DFT results

## elementary step Al(CH2CHCH2)I* → Al(CH2CHCH2)* + I* at the Al/Ni-terminated (110) surface of NiAl
harmonic transition-state theory on RPBE//rev-vdW-DF2 results
remark: only an estimate, as no saddle converged
log10 of the rate constant of the forward reaction in s⁻¹ at 200 °C: 12.2
log10 of the rate constant of the forward reaction in s⁻¹ at 300 °C: 12.3
log10 of the rate constant of the forward reaction in s⁻¹ at 400 °C: 12.4
log₁₀(k_−1/s⁻¹), reverse step, per site with θ = 1 for each reacting adsorbate, T = 300 °C: 11.4

## elementary step SiF2(CH3)2* + * → SiF(CH3)2* + F* on Mo(110)
harmonic transition-state theory on rev-vdW-DF2 results
remark: this method missed its lab check on barriers
log10 of the rate constant of the forward reaction in s⁻¹ at 200 °C: 5.8
log10 of the rate constant of the forward reaction in s⁻¹ at 300 °C: 6.6
log10 of the rate constant of the forward reaction in s⁻¹ at 400 °C: 7.2
log₁₀(k_−1/s⁻¹), reverse step, per site with θ = 1 for each reacting adsorbate, T = 300 °C: 2.6
log10 of the reactive uptake coefficient per gas-surface collision at T = 300 °C: -5.7

## elementary step HCO* → CO* + H* at the Co/Si-terminated (100) surface of CoSi
harmonic transition-state theory on r2SCAN+rVV10//rev-vdW-DF2 results
remark: the same calculation in rev-vdW-DF2 missed its lab check on barriers; the saddle is mainly another motion than the bond's breaking; the slab's lower magnetic state isn't used
log10 of the rate constant of the forward reaction in s⁻¹ at 200 °C: 7.5
log10 of the rate constant of the forward reaction in s⁻¹ at 300 °C: 8.6
log10 of the rate constant of the forward reaction in s⁻¹ at 400 °C: 9.4
log₁₀(k_−1/s⁻¹), reverse step, per site with θ = 1 for each reacting adsorbate, T = 300 °C: -0.4

## the reaction MoCl3* → MoCl2* + Cl* on Mo/Si-terminated tetragonal MoSi2(110)
harmonic transition-state theory on RPBE//rev-vdW-DF2 results
remark: no saddle, and the path may rise further
log10 of the rate constant of the forward reaction in s⁻¹ at 200 °C: 11.7
log10 of the rate constant of the forward reaction in s⁻¹ at 300 °C: 11.8
log10 of the rate constant of the forward reaction in s⁻¹ at 400 °C: 11.9
log₁₀(k_−1/s⁻¹), reverse step, per site with θ = 1 for each reacting adsorbate, T = 300 °C: 10.8